SrFeRhAs$_{2}$ [I$\bar{4}$m2], (100) face, 7.9 Å film
functional: DFT (LDA)
remark: doubtful: it includes the strain energy of another functional's geometry
surface energy: 1.40 J/m²

Ba$_{5}$Nb$_{4}$O$_{15}$ [P$\bar{3}$m1], Ga-for-Nb substitution (Ga$_{Nb}$) (3-fold site), 1 in 4
functional: r2SCAN+rVV10
net magnetic moment of the simulation cell (spin only): 2 μB
maximum local spin moment: 0.555 μB

Tl$_{2}$Pb$_{2}$Se$_{3}$ [C2/m]
functional: r2SCAN+SOC
average electron effective mass: 0.20 mₑ

Sc$_{5}$Si$_{2}$Bi [Fmmm]
functional: DFT (PBEsol)
density of states within about 0.4 eV of the Fermi energy: 1.202 states/eV per atom

Ta$_{2}$VCo$_{3}$ [P6$_{3}$/mmc]
functional: DFT (PBEsol)
density of states within about 0.4 eV of the Fermi energy: 1.154 states/eV per atom

FrK2H3 [P-3m1], (11-20) surface, 6.2 Å film
functional: DFT (PBEsol)
electron affinity (EA): 1.26 eV

RbLi2F3 [Immm], (100) surface, 9.6 Å film
functional: mBEEF
remark: doubtful: it includes the strain energy of another functional's geometry
surface energy: 0.45 J/m²

CaAuAs, film, in (11$\bar{2}$0) orientation,, about 11 Å thick (on the ordered crystal's own axes), with P for the outermost As
functional: DFT (PBEsol)
average nearest-neighbor distance: 2.611 Å
thickness between the outermost atoms: 8.974 Å
first-neighbor distance from a substitutional site to the film's host atoms: 2.348 Å

In$_{6}$GaSn$_{2}$ [C2/m], (001) face, 10.1 Å film
functional: mBEEF
density of states within about 0.2 eV of the Fermi energy: 0.371 states/eV per atom

TlNiGaF$_{6}$ [P312]
functional: PBEsol+DMFT
largest paramagnetic-state d-shell local moment at long times: 1.932 μB
largest instantaneous d-shell magnetic moment: 1.949 μB

Au$_{3}$In$_{3}$Sb [R$\bar{3}$], (10$\bar{1}$1) face, 13.2 Å film
functional: DFT (PBEsol)
calculated VBM–CBM gap: 0.00 eV

Hf$_{8}$Al [I4/mmm], (001) face, 8.5 Å film
functional: MS-PBEl
remark: doubtful: it includes the strain energy of another functional's geometry
surface energy: 1.76 J/m²

Cu$_{2}$HgSiSe$_{2}$Te$_{2}$ [Aem2]
functional: hybrid DFT (HSE06)
median optical transition energy: 4.311 eV

Ti$_{7}$Bi [I4/mmm], Nb-for-Ti substitution (Nb$_{Ti}$) (next to 4 Bi and 8 Ti), 1 in 28
functional: DFT (LDA)
density of states within about 0.4 eV of the Fermi energy: 1.409 states/eV per atom

TiNbO4 [I41md], (110) surface, 7.1 Å film
functional: DFT (r2SCAN)
density of states within about 0.2 eV of the Fermi energy: 0.267 states/eV per atom

Cu$_{2}$InBS$_{4}$ [I$\bar{4}$], As-for-S substitution (As$_{S}$), 1 in 20
functional: PBE0
remark: doubtful
calculated maximum bandgap in the neighbourhood of the Fermi energy: 1.360 eV